DFT (r2SCAN) predicts that ordered Mg0.5Zn0.5O (P3m1) (remark: doubtful) has a direction-averaged hole mass mh (harmonic mean) of 0.857 m_e.

DFT (PBEsol) predicts that ordered BaZr0.5Ti0.5O3 (Amm2) ((001) plane strained biaxially by +2%) has a direction-averaged hole mass mh (harmonic mean) of 1.253 m_e, an elastic strain energy of 9.988 meV/atom and a mean in-plane stress (negative in compression) of 5.790 GPa.